{"compound": "hexagonal Nb2V3Rh", "space_group": "P63/mmc, No. 194", "method": "r²SCAN", "electronic density of states near the Fermi level (within about 0.4 eV) [states/eV per atom]": 0.985}